DFT results

monoclinic F₈S [No. 15], (001) surface plane / r2SCAN / ionization energy: 9.73 eV
orthorhombic Be₃HgTe₄ [No. 31], (120) surface plane / r2SCAN+rVV10 / ionization energy: 5.37 eV